Simulation summary

1. Ti3NiRh2 in P4/mmm: RPA@r2SCAN energy of formation -0.61 eV/atom
2. Cu6SiGe in Pmm2, -1% uniaxial deformation along [100]: LDA (VWN) theoretical band gap 0.00 eV
3. beta-tungsten trioxide in Pbcn, +3.6% uniaxial deformation along [001]: TASK theoretical smallest direct gap 2.313 eV; vs experiment: unstrained WO3 (P21/c): smallest direct gap = 3.5 eV (direct optical gap, photoelectrochemical)
4. Ni4Ru3Al in Pmmm, (001)-plane biaxial strain: +1.5%: PBEsol volume 12.0 Å³/atom
5. In2AlPAs2 in P3m1, under 1.5 GPa: r2SCAN theoretical band gap 1.00 eV
6. antifluorite magnesium germanide in Fm-3m, +2% uniaxial deformation along [001]: PBEsol+D3(BJ) volume 20.9 Å³/atom
7. C8H14O4 in P1, under 1 GPa: rVV10 (remark: doubtful) hole mass (harmonic mean over directions) 3.783 m_e
8. Sn4Pb in P-3m1: PBEsol bulk modulus 53 GPa